{"compound": "aqueous [Pd(OH)2(H2O)2]", "system": "square planar, singlet", "method": "B3LYP-D4/C-PCM with 12 explicit outer waters", "mean bond length from Pd to hydroxide [Å]": 1.998, "mean bond length from Pd to water [Å]": 2.094, "mean number of hydrogen bonds donated to the outer waters": 6, "mean number of hydrogen bonds accepted from the outer waters": 4.7}